Task: estimate the GGA-PBEsol result for CoInSn₄ [#123].
Answer: lowest optical phonon frequency at Γ (imaginary shown as negative) 24.00 cm-1

Task: estimate the TM result for TiSnS₂Se₂ [#6] (at 6 GPa).
Answer: DOS near E_F (about ±0.2 eV) 0.221 states/eV per atom

Task: estimate the r²SCAN result for Ag₃VSe₄ [#215].
Answer: density 4.901 g/cm3, mean nearest-neighbour (NN) spacing 2.457 Å, a 6.162 Å and ⟨d_NN⟩ (V site, 4-fold coordination) 2.380 Å

Q: What does MACE-MPA-0 (machine-learned potential) give for SrCaTi₂SnO₈ [#8] (remark: doubtful: the cell and its end members may not have kept one structure)?
A: The Ca₂Ti₂SnO₈–Sr₂Ti₂SnO₈ mixing energy (C2/m endmembers as reference) is 3.655 meV atom⁻¹.